[LAK on r²SCAN geometries] amorphous InGaZnO4 (cooled at 3 K/ps), O atom (neighbours Ga at 1.99 Å (which has 5 O), Ga at 2.15 Å (6 O), In at 2.22 Å (6 O), In at 2.28 Å (5 O); 2.72 Å from the defect) at an O vacancy (charge +1; the missing O was bonded to 3 In and 1 Zn; nearest metals In at 2.1 Å, Zn at 2.2 Å, In at 2.6 Å, In at 3.1 Å and In at 3.3 Å) (remark: a learned potential made the glass; it may ionize in a larger cell; this form is never the stable one in HSE06): s-like net spin within the atom's PAW radius = 0.006 electrons, l = 1 projected spin population in the atom's PAW augmentation sphere = 0.030 electrons